DFT results

[r2SCAN+rVV10] NaCl-type tin telluride: specific heat c at T = 300 K = 0.212 J g⁻¹ K⁻¹
[DFT (PBEsol)] L10 MnGa [P4/mmm]: electron-phonon resistivity at 300 K = 20.0 micro-ohm cm
[DFT (r2SCAN)] TiSiO4 [F-43m]: shortest Si–O distance = 1.62 Å, shortest Ti–O distance = 1.80 Å
[HSE06 with spin–orbit coupling] Ba5P2O2 [Ima2], hole-type charge carriers: S at carrier concentration 1e+18 cm⁻³ and T = 600 K = 705 μV/K, S at carrier concentration 1e+19 cm⁻³ and T = 600 K = 507 μV/K, S at carrier concentration 1e+20 cm⁻³ and T = 600 K = 309 μV/K, S at carrier concentration 1e+21 cm⁻³ and T = 600 K = 120 μV/K
[r2SCAN+rVV10] SnGeSe2 [Pmc2_1], temperature: 300 K: phonon frequency below which 50% of the heat is carried = 40 1/cm, phonon frequency below which 90% of the heat is carried = 97 1/cm
[HSE06 with spin–orbit coupling] BiSF [Pnma], conduction electrons: S at carrier concentration 1e+18 cm⁻³ and T = 900 K = -690 μV/K, S at carrier concentration 1e+19 cm⁻³ and T = 900 K = -492 μV/K, S at carrier concentration 1e+20 cm⁻³ and T = 900 K = -295 μV/K, S at carrier concentration 1e+21 cm⁻³ and T = 900 K = -116 μV/K
[HSE06 with spin–orbit coupling] Li2MgPb [Fm-3m], electrons: S at carrier concentration 1e+18 cm⁻³ and T = 600 K = 3 μV/K, S at carrier concentration 1e+19 cm⁻³ and T = 600 K = 3 μV/K, S at carrier concentration 1e+20 cm⁻³ and T = 600 K = 3 μV/K, S at carrier concentration 1e+21 cm⁻³ and T = 600 K = 2 μV/K
[DFT (r2SCAN)] CuAlTeS [I2_12_12_1], temperature: 300 K: intragranular κ_lat along the a axis (grain size 100 nm) = 2.2 W/m-K, b-axis lattice thermal conductivity of a single 100 nm grain = 2.0 W/m-K, c-axis κ_ph within one 100 nm crystallite = 1.9 W/m-K
[DFT (r2SCAN)] CaBiO3 [R3] (remark: signs depend on the cell's orientation): piezoelectric strain tensor component d11 = -2.0 pC/N, piezoelectric strain tensor component d14 = -4.7 pC/N, piezoelectric strain tensor component d15 = 13.9 pC/N, piezoelectric strain tensor component d22 = 1.3 pC/N, piezoelectric strain tensor component d31 = -5.1 pC/N, piezoelectric strain tensor component d33 = 19.8 pC/N
[r2SCAN+rVV10] AuCN (gold(I) cyanide) [P6mm]: high-frequency edge of the phonon DOS = 2290 1/cm, maximum ω_LO(Γ) = 2290 1/cm, centroid of the phonon DOS = 484 1/cm, Debye temperature θ_D from the average phonon frequency = 929 K, maximum phonon gap = 1606 1/cm, zero-point vibrational energy (ZPVE) = 90.1 meV per atom
[DFT (r2SCAN)] beta-Ga2Se3 [Cc]: temperature derivative of the energy gap at 300 K = -0.69 meV/K, energy gap shift due to zero-point motion = -94 meV, total bandgap shift (zero-point + thermal) at 300 K = -250 meV, change in band gap from 0 to 300 K = -156 meV, average electronic dielectric constant = 6.90; vs observed: Ga2Se3 (phase not stated): electronic permittivity = 8.9
[r2SCAN with spin–orbit coupling] Ba5Sb2O2 [P4/mmm], conduction electrons (remark: The undoped crystal's own electrons and holes change the coefficient by 10 μV/K or more up to 10¹⁸ per cm³ at 600 K and up to 10¹⁹ at 900 K, and the second set's often at heavier doping and lower temperature too. Those values hang on the gap, and on giving electrons and holes the same relaxation time. r2SCAN usually makes a gap too narrow. HSE06 gives these bands a gap of 0.68 eV): S at carrier concentration 1e+18 cm⁻³ and T = 300 K = -339 μV/K, S at carrier concentration 1e+19 cm⁻³ and T = 300 K = -161 μV/K, S at carrier concentration 1e+20 cm⁻³ and T = 300 K = -52 μV/K
[DFT (r2SCAN)] BaPt4As6 [C2/c]: high-frequency edge of the phonon DOS = 284 1/cm, centroid of the phonon DOS = 167 1/cm, Debye temperature θ_D from the average phonon frequency = 321 K, maximum phonon gap = 9 1/cm, zero-point vibrational energy (ZPVE) = 31.1 meV per atom, constant-volume specific heat (Cv, 298 K) = 0.189 J g⁻¹ K⁻¹
[DFT (r2SCAN)] RbCON4H [P-1]: constant-volume specific heat (Cv, 298 K) = 0.602 J g⁻¹ K⁻¹
[DFT (r2SCAN)] Sr2LaSbO6 [Pn-3]: energy above the convex hull = 36 meV per atom, atomization energy per atom = 5.53 eV per atom, density = 5.76 g/cc, ΔE_f with SOC = -2.812 eV per atom; vs observed: Sr2LaSbO6 (cubic, Fm-3m): density = 5.91 g/cm³
[r2SCAN with spin–orbit coupling] BaMg2Se3 [Immm], hole-type charge carriers: S at carrier concentration 1e+18 cm⁻³ and T = 900 K = 623 μV/K, S at carrier concentration 1e+19 cm⁻³ and T = 900 K = 427 μV/K, S at carrier concentration 1e+20 cm⁻³ and T = 900 K = 252 μV/K, S at carrier concentration 1e+21 cm⁻³ and T = 900 K = 160 μV/K